HfGe (Cmcm, orthorhombic) by r²SCAN -> density 10.90 g/cm³, energy above competing phases 40 meV/atom, cohesive energy 5.81 eV/atom, states at Fermi level 0.33 per eV per atom
BaAl2F8 (I4/mmm) by r²SCAN -> density 3.57 g/cm³, energy above competing phases 41 meV/atom, cohesive energy 5.43 eV/atom